## Ti2AlSn3 (Amm2, no. 38)
DFT (r2SCAN) results
σ_abs/V for a small spherical nanoparticle in water at λ = 400–700 nm: 9.1 μm²/μm³
σ_abs/V for a small spherical nanoparticle in water at λ = 700–1350 nm: 4.3 μm²/μm³